Simulation summary

ScNbMoGa [#35] | r2SCAN | theoretical bandgap: 0.00 eV
TaWPd6 [#65] | EAM (force field) | cell volume per atom: 15.7 Å³/atom